Computed values

crystal  case  functional  remark  energy gained on bringing a Hf vacancy from far away to a neighbouring site [eV]  migration energy for exchange with a neighbouring Hf vacancy [eV]  difference in vacancy-mediated diffusion activation energy from Hf self-diffusion, taken as barrier difference less vacancy binding energy [eV]
Hf-site Zr in amorphous Hf₄₁Si₁₁N₄₈  averaged over sites  r2SCAN meta-GGA  not checked against measurements; a learned potential made the glass; sites were chosen for an easy hop of the host's atom  0.02  1.78  -0.05